DFT results

formula & space group & case & functional & remark & energy of substitution [eV] \\
\hline
Lu2Ir2O7 & Fd-3m, No. 227 & phosphorus-on-oxygen substitution (next to 4 Lu), 1 out of 28 & GAM & - & 8.59 \\
4Hb-TaSe2 & P63/mmc & Fe substituting for Ta (site 2 of 2), 1 in 12 & DFT-HSE06 & doubtful: it includes the strain energy of another functional's geometry & 2.84 \\
In2Al3PAs4 & I-4m2, No. 119 & germanium-on-arsenic substitution (site 1 of 2), 1 out of 12 & DFT-PBEsol & - & 1.46 \\
ScPt6Zn & P4/mmm, No. 123 & mercury-on-zinc substitution, 1 out of 4 & DFT-PBEsol & - & 1.44 \\
Si11C & Pmm2, No. 25 & bismuth-on-silicon substitution (site 5 of 7), 1 out of 44 & DFT-PBEsol & - & 1.44 \\
ScIrO4 & P21/c & Pd substituting for Ir, 1 in 8 & DFT-r2SCAN & doubtful: a missing or small moment may come from starting with too little spin, or none & 1.49 \\
ZrMo3S5Te3 & P3m1, No. 156 & selenium-on-sulfur substitution (site 4 of 5), 1 out of 20 & optB86b-vdW & doubtful: it includes the strain energy of another functional's geometry & 0.70 \\
Zn2PBr & P-4m2, No. 115 & sulfur-on-bromine substitution, 1 out of 8 & PET-OMat-S (machine-learned potential) & - & 0.17 \\
Ba2CaAl2P4 & P-1 & Sc substituting for Ca, 1 in 4 & DFT-PBEsol & - & -0.06 \\
Mo4AlGeC2 & P-6m2, No. 187 & lead-on-germanium substitution, 1 out of 4 & DFT-r2SCAN & - & 1.53 \\
RbTlS & P3m1 & I substituting for S, 1 in 9 & PET-OMat-S (machine-learned potential) & - & -0.35 \\
orthorhombic LaTaO4 & - & iridium-on-tantalum substitution, 1 out of 4 & MACE-MPA-0 (machine-learned potential) & - & 8.47 \\
Hf2TlC MAX phase & - & tin-on-thallium substitution, 1 out of 8 & DFT-PBEsol & - & -0.73 \\
Zr2WTi2C5 & R3m, No. 160 & aluminum-on-zirconium substitution (site 1 of 2), 1 out of 8 & MACE-MPA-0 (machine-learned potential) & - & 2.89 \\
CaMgNi2In4 & Amm2, No. 38 & barium-on-calcium substitution, 1 out of 4 & r²SCAN+rVV10 & - & 0.65 \\
ordered Ta0.8Nb0.2Ir & P4/mmm, No. 123 & scandium-on-tantalum substitution (site 2 of 2), 1 out of 16 & MACE-MPA-0 (machine-learned potential) & - & -0.09 \\